{"formula": "wurtzite AlN", "sg": "P63mc", "case": "interstitial Co, charge -1", "xc": "DFT-r2SCAN", "distance from Co to N (the 3 nearest N) [Å]": 1.95, "stretching force constant between Co and N (the 3 nearest N) [eV/Å²]": 8.8, "distance from Co to Al (the 3 nearest Al) [Å]": 2.13, "stretching force constant between Co and Al (the 3 nearest Al) [eV/Å²]": 10.6, "distance from Co to Al (the 4th to 6th nearest Al) [Å]": 2.36, "stretching force constant between Co and Al (the 4th to 6th nearest Al) [eV/Å²]": 3.8}